DFT (PBEsol) gives In<sub>2</sub>AlGa<sub>5</sub>As<sub>8</sub> [Cm] an energy of mixing from InGa3As4 and InAl3As4 in the Amm2 structure of 0.821 meV/atom.
vdW-DF-C09 gives In<sub>2</sub>Al<sub>5</sub>GaAs<sub>8</sub> [Imm2] (remark: doubtful: it includes the strain energy of another functional's geometry) an energy of mixing from InGa3As4 and InAl3As4 in the Amm2 structure of 0.927 meV/atom.